{"formula": "NbCr4Al", "sg": "F-43m, No. 216", "xc": "r2SCAN", "ratio of absorption cross-section to particle volume for a small sphere suspended in water at wavelengths of 400 to 700 nm [μm²/μm³]": 9.7, "ratio of absorption cross-section to particle volume for a small sphere suspended in water at wavelengths of 700 to 1350 nm [μm²/μm³]": 2.3}
{"formula": "Zr5Ge3Si", "sg": "P63/mcm, No. 193", "xc": "r2SCAN", "ratio of absorption cross-section to particle volume for a small sphere suspended in water at wavelengths of 400 to 700 nm [μm²/μm³]": 13, "ratio of absorption cross-section to particle volume for a small sphere suspended in water at wavelengths of 700 to 1350 nm [μm²/μm³]": 4.9}
{"formula": "ZrTiCu2", "sg": "P4/mmm, No. 123", "xc": "r2SCAN", "ratio of absorption cross-section to particle volume for a small sphere suspended in water at wavelengths of 400 to 700 nm [μm²/μm³]": 19, "ratio of absorption cross-section to particle volume for a small sphere suspended in water at wavelengths of 700 to 1350 nm [μm²/μm³]": 6.2}
{"formula": "SrScPt2Cu", "sg": "I-4m2", "xc": "r2SCAN", "ratio of absorption cross-section to particle volume for a small sphere suspended in water at wavelengths of 400 to 700 nm [μm²/μm³]": 17, "ratio of absorption cross-section to particle volume for a small sphere suspended in water at wavelengths of 700 to 1350 nm [μm²/μm³]": 6.8}
{"formula": "La5NiZn2", "sg": "Pbam, No. 55", "xc": "r2SCAN", "ratio of absorption cross-section to particle volume for a small sphere suspended in water at wavelengths of 400 to 700 nm [μm²/μm³]": 19, "ratio of absorption cross-section to particle volume for a small sphere suspended in water at wavelengths of 700 to 1350 nm [μm²/μm³]": 4.4}
{"formula": "ScTi2GaN", "sg": "P4/mmm, No. 123", "xc": "r2SCAN", "ratio of absorption cross-section to particle volume for a small sphere suspended in water at wavelengths of 400 to 700 nm [μm²/μm³]": 11, "ratio of absorption cross-section to particle volume for a small sphere suspended in water at wavelengths of 700 to 1350 nm [μm²/μm³]": 5.4}
{"formula": "ScMgB", "sg": "R-3m, No. 166", "xc": "r2SCAN", "ratio of absorption cross-section to particle volume for a small sphere suspended in water at wavelengths of 400 to 700 nm [μm²/μm³]": 25, "ratio of absorption cross-section to particle volume for a small sphere suspended in water at wavelengths of 700 to 1350 nm [μm²/μm³]": 5.6}
{"formula": "Mg2Ni3Ge2", "sg": "R3m", "xc": "r2SCAN", "ratio of absorption cross-section to particle volume for a small sphere suspended in water at wavelengths of 400 to 700 nm [μm²/μm³]": 22, "ratio of absorption cross-section to particle volume for a small sphere suspended in water at wavelengths of 700 to 1350 nm [μm²/μm³]": 7.1}
{"formula": "Rh2HfAl", "sg": "Fm-3m", "xc": "r2SCAN", "ratio of absorption cross-section to particle volume for a small sphere suspended in water at wavelengths of 400 to 700 nm [μm²/μm³]": 13, "ratio of absorption cross-section to particle volume for a small sphere suspended in water at wavelengths of 700 to 1350 nm [μm²/μm³]": 6.5}
{"formula": "Mg5Zn2In", "sg": "I4/mcm", "xc": "r2SCAN", "ratio of absorption cross-section to particle volume for a small sphere suspended in water at wavelengths of 400 to 700 nm [μm²/μm³]": 7.2, "ratio of absorption cross-section to particle volume for a small sphere suspended in water at wavelengths of 700 to 1350 nm [μm²/μm³]": 1.7}
{"formula": "KHgIn3", "sg": "I4mm, No. 107", "xc": "r2SCAN", "ratio of absorption cross-section to particle volume for a small sphere suspended in water at wavelengths of 400 to 700 nm [μm²/μm³]": 18, "ratio of absorption cross-section to particle volume for a small sphere suspended in water at wavelengths of 700 to 1350 nm [μm²/μm³]": 6.4}
{"formula": "Ti6MoRu5", "sg": "Immm, No. 71", "xc": "r2SCAN", "ratio of absorption cross-section to particle volume for a small sphere suspended in water at wavelengths of 400 to 700 nm [μm²/μm³]": 7.5, "ratio of absorption cross-section to particle volume for a small sphere suspended in water at wavelengths of 700 to 1350 nm [μm²/μm³]": 4.0}
{"formula": "MgRhPtGa", "sg": "F-43m, No. 216", "xc": "r2SCAN", "ratio of absorption cross-section to particle volume for a small sphere suspended in water at wavelengths of 400 to 700 nm [μm²/μm³]": 19, "ratio of absorption cross-section to particle volume for a small sphere suspended in water at wavelengths of 700 to 1350 nm [μm²/μm³]": 7.0}
{"formula": "CaCuSi", "sg": "P-6m2, No. 187", "xc": "r2SCAN", "ratio of absorption cross-section to particle volume for a small sphere suspended in water at wavelengths of 400 to 700 nm [μm²/μm³]": 36, "ratio of absorption cross-section to particle volume for a small sphere suspended in water at wavelengths of 700 to 1350 nm [μm²/μm³]": 7.9}
{"formula": "SmNi2Sb2", "sg": "P4/nmm", "xc": "r2SCAN", "ratio of absorption cross-section to particle volume for a small sphere suspended in water at wavelengths of 400 to 700 nm [μm²/μm³]": 17, "ratio of absorption cross-section to particle volume for a small sphere suspended in water at wavelengths of 700 to 1350 nm [μm²/μm³]": 6.6}
{"formula": "Ti4Bi2P", "sg": "I4/mcm, No. 140", "xc": "r2SCAN", "ratio of absorption cross-section to particle volume for a small sphere suspended in water at wavelengths of 400 to 700 nm [μm²/μm³]": 15, "ratio of absorption cross-section to particle volume for a small sphere suspended in water at wavelengths of 700 to 1350 nm [μm²/μm³]": 4.3}